Calculated properties

Q: What does revTPSS give for Ag3 K1 O6 Rb2 [P2/m] (remark: doubtful: it includes the strain energy of another functional's geometry)?
A: The energy of mixing from RbAgO2 and KAgO2 in the Pmmm structure is 2.019 meV/atom.